Calculations on CaPtNiSi2 (space group I-4m2, no. 119) with PBEsol yield a C33 of 211.1 GPa, a C44 of 67.31 GPa, an isotropic Poisson ratio (VRH) of 0.326, a longitudinal sound velocity vl (polycrystalline) of 5.097 km/s, a polycrystalline shear wave velocity of 2.592 km/s and a Debye temperature ΘD from the average sound velocity of 342.9 K.
Calculations on delafossite silver aluminate (space group R-3m, no. 166) (+1.5% equibiaxial strain in (10-10)) with r²SCAN yield a strain component in the direction normal to (10-10) of -0.713 %.
With PET-OMAD-S (machine-learned potential), we obtain for Cu6AsN (space group Fm-3m, no. 225) a max. Γ phonon freq. (computed cell) of 631.4 cm^-1.
With PET-OMAD-S+D3(BJ) (machine-learned potential), we obtain for BiSb3Se4Te2 (space group Cm, no. 8) a K0 of 49 GPa.
With PBEsol, we obtain for RbMgAs (space group P4/nmm, no. 129) (remark: doubtful) an orientationally averaged electronic relative permittivity εr,∞ of 7.112, a mean κ_lat (T = 300 K) of 2.991 W/(m K), a lattice contribution to the thermal conductivity normal to the c axis at 300 K of 3.892 W/(m K), a κph ∥ c at 300 K of 1.188 W/(m K), an isotropic average of the lattice thermal conductivity tensor at 300 K in the absence of isotopic disorder of 3.047 W/(m K) and an orientationally averaged refractive index in the long-wavelength limit of 2.667.
With PBEsol+D3(BJ), we obtain for NaZnAs (space group P-6m2) a V/N of 21 A^3/atom.
Calculations on NaZnP (space group P63/mmc) with HSE06 yield a heat of formation of -0.5 eV/atom.
With PBEsol, we obtain for Ca2ZnNi2 (space group Immm, no. 71) (remark: without LO-TO splitting) a highest-frequency Γ mode without LO–TO splitting of 222 cm^-1.
With r²SCAN, we obtain for Rb2HfF6 (space group P-3m1) a total (electronic + ionic) dielectric constant of 8.
Calculations on Mg2La2Pd (space group I4/mmm, no. 139) with PET-OMAD-S (machine-learned potential) yield a modulus of rigidity (Hill average) of 12.96 GPa, an E_Hill of 35.36 GPa, a C11 of 50.80 GPa, a C12 of 37.65 GPa, a C13 of 40.09 GPa and a C33 of 55.70 GPa.
Calculations on cubic BaFeO3 (external pressure of 1.5 GPa) with PBEsol yield a density of electronic states g(E) within roughly 0.2 eV on either side of the Fermi level of 0.228 states/eV per atom, a spin polarisation near the Fermi level of -23.86 % and a max. atomic spin moment ms of 2.743 μ_B.
Calculations on ordered Cs1.5Rb0.5NaP (space group P3m1, no. 156) with r²SCAN (remark: without LO-TO splitting) yield a highest-frequency Γ mode without LO–TO splitting of 173 cm^-1.